Compound & Functional & Remark & Dimerisation energy (per dimer, negative if bound) [eV] \\
\hline
gaseous InF2(NMe2) & RPBE//r2SCAN+rVV10 & only r2SCAN+rVV10 has a lab check's verdict & -1.78 \\